## Sc3AgAl3Ge2 [P-62m], (10-10) surface, 5.8 Å film
vdW-DF3-opt2 results
remark: doubtful: it includes the strain energy of another functional's geometry
surface energy: 1.3 J/m²